DFT results

According to r2SCAN+rVV10 and HSE06, CuZn(OH)3Cl (space group P21/m) has a static dielectric constant of 7.

According to r2SCAN+U and HSE06, CaCoAs2O7 (space group P21/c) has a static dielectric constant of 8.